Calculated properties

[r²SCAN] CaMgIn (space group P4/nmm, #129), at 1 GPa (remark: without LO-TO splitting): highest zone-center phonon frequency = 246 cm-1